A (100) slab of In5N2PAs2 (space group Imm2) (7.8 Å thick film) was studied in mBEEF, where its computed smallest direct gap equals 1.012 eV.